Calculated properties

(101) surface of α-cristobalite SiO$_{2}$ with a single-silanol density of 4.9 nm⁻², surface O atom (bonded to Si, and to Hf of the adsorbate; 0.2 Å below the adsorbate-free surface's top heavy atom) beside the adsorbed product of the step O-H* + HfCp(NMe2)3 → O-Hf(C5H5)(NMe2)2* + HNMe2, areal coverage of 0.61 per square nanometer by PBEsol ΔSCF on r2SCAN+rVV10 geometries (remark: its lab check passed, but had no case like this; the product may have lower forms) → core-level O 1s binding energy (from the vacuum level of the adsorbate-free surface, calibrated to one measured line) 536.56 eV, core-level O 1s binding-energy shift (relative to the substrate's own line) -1.38 eV